Computed values

K3BiNb2O9 [P4mm], +3.6% biaxial strain in the (001) plane / GGA-PBE / density of states within about 0.4 eV of the Fermi level 0.203 states/eV per atom / mean in-plane stress, positive in tension 10.01 GPa
copper indium tin oxide CuIn2SnO6 [No. 187], at a pressure of 5 GPa / r²SCAN / lattice constant a 3.509 Å / lattice constant c 11.45 Å / density 6.908 g/cm³ / mean distance to the nearest neighbour 1.996 Å / shortest distance from Cu to its first shell of neighbours 1.908 Å / longest distance from Cu to its first shell of neighbours 2.026 Å
Cd3ZnTe2Se2 [No. 35], +1% biaxial (010) strain at constant perpendicular cell length / GGA-PBEsol / mean electron mass 0.04 electron masses
GeSi2N4 [No. 11], under uniaxial strain of -1% in the [010] direction / GGA-PBEsol / calculated smallest direct gap 3.789 eV
copper aluminum titanium oxide CuAlTi2O6 [No. 146], biaxially strained by -1.2% in the (0001) plane / MACE-MPA-0 (machine-learned potential) / energy relative to the unstrained cell 3.991 meV/atom / mean in-plane stress, positive in tension -5.342 GPa
silver chromium zirconium sulfide AgCrZrS4 [No. 10] / GGA-PBEsol / volume 19.4 Å³ per atom
MoReS3Te [No. 156], biaxially strained by -1% in the (0001) plane / DFT-LDA / density of states within about 0.2 eV of the Fermi level 0.311 states/eV per atom
sodium copper niobium oxide NaCuNb2O6 [No. 146] / SevenNet-l3i5 (machine-learned potential) / lowest optical phonon at the zone centre (negative if imaginary) 63.18 cm⁻¹